compound	symmetry	method	remark	ΔEf [eV/atom]
ScNi4Cu	F-43m, No. 216	DFT (LDA)	-	-0.34
Ti2Ta2Ru	I4/mmm, No. 139	PET-OMat-S (machine-learned potential)	-	-0.25
CuZr2Sb3	P-4m2	DFT-r2SCAN	-	-0.53
Cs2MgGeTe4	I-42m, No. 121	PET-OMAD-S (machine-learned potential)	-	-0.70
V3GaC2	P63/mmc	vdW-DF-cx	doubtful: it includes the strain energy of another functional's geometry	-0.62
YCdInO4	R3m, No. 160	DFT-PBEsol	-	-2.04
EuCuCoP2	I-4m2, No. 119	DFT-r2SCAN	-	-0.75
CaZn3O4	R3m, No. 160	DFT-PBEsol	-	-1.74
HgMn3SeTe3	P3m1, No. 156	DFT-r2SCAN	not the ground state	-0.53
Cs2K2ZnBi2	R-3m, No. 166	DFT-PBEsol	-	-0.35
In3GaAs2Sb2	Pmm2, No. 25	DFT-r2SCAN	-	-0.29
PNSe	P32	TM	-	0.05